First-principles data

- Cu2Ge3O8 (C2/m, No. 12): r2SCAN+rVV10 volume 10.2 Å³ per atom
- GaCu3S4 (Pmn2_1, No. 31): r²SCAN volume 17.9 Å³ per atom